Computed values

Compound; Space group; Case; Method; Remark; Result
B4P2AsSb; Pmm2; -; DFT-PBEsol; doubtful; static permittivity 11
BaLaAg2Zn2; P-3m1; -; hybrid DFT (HSE06); -; "density of states within about 0.2 eV of the Fermi level 0.567 states/eV per atom; shear modulus (Hill average) 7.43 GPa; Young's modulus (Hill average) 20.90 GPa; elastic constant C11 53.26 GPa; elastic constant C12 39.47 GPa; elastic constant C13 32.35 GPa"
rhombohedral Ba3Sc4O9; R-3; +4.5% biaxial strain in the (11-20) plane, other dimensions held; DFT (r2SCAN); -; "mean distance to the nearest neighbour 2.242 Å; shortest distance from Sc to its first shell of neighbours 2.098 Å; longest distance from Sc to its first shell of neighbours 2.370 Å"
rhombohedral HfTiNbSe6; R3; -; r2SCAN+D3(BJ); -; "density of states within about 0.4 eV of the Fermi level 0.460 states/eV per atom; highest zone-centre vibration of the computed cell 285.4 cm⁻¹; energy of mixing from Hf2NbSe6 and Ti2NbSe6 in the R-3 structure 6.063 meV/atom"
cubic Ba4Zr3PbO12; Im-3m; -; WC; -; energy of formation -3.0 eV per atom
tetragonal SrRuP; P4/nmm; -; DFT (r2SCAN); -; resistivity times mean free path, ρλ (along c) 53.98 10⁻¹⁶ Ω m²
monoclinic VSeCl; C2/m; on the lattice of VSCl; HSE06+D3(BJ); doubtful: the run may have ended in a false, metastable or unconverged electronic or spin state; net moment 0.2 μB per atom
tetragonal CsRbCaCl4; I4mm; +2.4% biaxial strain in the (001) plane, other dimensions held; DFT-PBEsol; -; "energy relative to the unstrained cell 5.567 meV/atom; mean in-plane stress, positive in tension 1.034 GPa"
rhombohedral Mg2LaNbO6; R3; -; DFT (r2SCAN); -; "lowest optical phonon at the zone centre (negative if imaginary) 113.2 cm⁻¹; mean electronic relative permittivity 4.189; long-wavelength refractive index (mean over directions) 2.047; birefringence (extraordinary less ordinary index) -0.094"
orthorhombic Sc2Ru3Al; Cmmm; -; DFT (r2SCAN); -; volume 15 Å³ per atom
orthorhombic RuRh2Zn; Cmmm; -; hybrid DFT (HSE06); -; energy of formation -0.1 eV per atom
tetragonal HfV3P2; I4mm; -0.75% biaxial strain in the (110) plane; hybrid DFT (HSE06); without LO-TO splitting; top optical phonon 455 cm⁻¹
trigonal SrAg2Se2; P-3m1; -; DFT-PBEsol; -; "hole mass (harmonic mean over directions) 0.167 m_e; shear modulus (Hill average) 17.25 GPa; Young's modulus (Hill average) 47.01 GPa; elastic constant C11 91.88 GPa; elastic constant C12 42.85 GPa"
trigonal NiCo2Si2; P3m1; -; PET-OMat-S (machine-learned potential); -; "shear modulus (Hill average) 71.42 GPa; Young's modulus (Hill average) 190.9 GPa; elastic constant C11 312.1 GPa; elastic constant C12 176.3 GPa; elastic constant C13 104.1 GPa; elastic constant C33 356.0 GPa"
Te2AsPI2; Pm; -; r2SCAN+D3(BJ); -; volume 31 Å³ per atom
trigonal In3Sn2; P-3m1; -; SOGGA11; -; "density of states within about 0.2 eV of the Fermi level 0.492 states/eV per atom; elastic constant C11 44.71 GPa; elastic constant C12 47.97 GPa; elastic constant C13 42.87 GPa; elastic constant C33 54.95 GPa; elastic constant C44 11.06 GPa"
cubic Ga3Sn; Pm-3m; -; PET-OMat-S (machine-learned potential); -; volume 22 Å³ per atom
monoclinic Mg2Sc2MoWO8; C2/m; at 15 GPa; DFT (r2SCAN); "not the ground state; without LO-TO splitting"; top optical phonon 732 cm⁻¹
rhombohedral Cd2Mg4S5Se; R3m; -; DFT (r2SCAN); -; volume 24 Å³ per atom
monoclinic VCr2W3Pt6; C2/m; -; PET-OMat-S (machine-learned potential); -; "shear modulus (Hill average) 125.9 GPa; Young's modulus (Hill average) 316.3 GPa; highest zone-centre vibration of the computed cell 238.3 cm⁻¹; Poisson's ratio (Hill average) 0.256; longitudinal speed of sound in a polycrystal 4.696 km/s; transverse speed of sound in a polycrystal 2.688 km/s"
LaMn2Ge2; Fmmm; -; DFT (r2SCAN); -; volume 20 Å³ per atom
tetragonal Rb2MgSiTe4; I-42m; -; mBJ; -; hole mass (harmonic mean over directions) 1.322 m_e
hexagonal Mo3N; P6322; on the lattice of Ti3N; r2SCAN+SOC; -; calculated band gap 0.0 eV
cubic Li2ZnSi; F-43m; -; PBE0; -; calculated band gap 1.2 eV